{"compound": "hcp Hf", "space_group": "P63/mmc", "method": "LDA", "density of states within about 0.2 eV of the Fermi energy [states/eV per atom]": 0.831, "⟨vF⟩ [10⁵ m/s]": 3.822}
{"compound": "LaCuCoGe₂", "space_group": "I4̄m2, no. 119", "method": "r2SCAN", "density of states within about 0.2 eV of the Fermi energy [states/eV per atom]": 0.396, "spin polarization P close to the Fermi level [%]": -21.16, "maximum local spin moment [μ_B]": 1.602}
{"compound": "TiVPbS₆", "system": "2D form, at the lattice parameters of TiVSnS₆", "method": "PBE", "density of states within about 0.2 eV of the Fermi energy [states/eV per atom]": 0.354}
{"compound": "TaVCSn", "space_group": "Pmm2", "system": "at 10 GPa", "method": "PBEsol", "density of states within about 0.2 eV of the Fermi energy [states/eV per atom]": 0.545}
{"compound": "Ta₂Nb₂CN₃", "space_group": "I4/mmm, no. 139", "system": "+3% equibiaxial strain in (001)", "method": "revTPSS", "density of states within about 0.2 eV of the Fermi energy [states/eV per atom]": 0.480}
{"compound": "Ga₃AlN₃Sb", "space_group": "P3m1, no. 156", "system": "at the lattice parameters of Ga₃AlN₃As", "method": "PBE", "density of states within about 0.2 eV of the Fermi energy [states/eV per atom]": 0.365}
{"compound": "WVO4", "space_group": "P-6m2", "method": "r2SCAN", "density of states within about 0.2 eV of the Fermi energy [states/eV per atom]": 0.216, "spin polarization P close to the Fermi level [%]": -58.36, "maximum local spin moment [μ_B]": 0.792}
{"compound": "NiAs-type NiBi", "space_group": "P63/mmc", "system": "+2% uniaxial strain along [0001], other dimensions held", "method": "r2SCAN+SOC", "density of states within about 0.2 eV of the Fermi energy [states/eV per atom]": 0.668, "⟨vF⟩ [10⁵ m/s]": 5.253, "E_strain [meV atom⁻¹]": 3.119, "σ (uniaxial, tension positive) [GPa]": 2.538}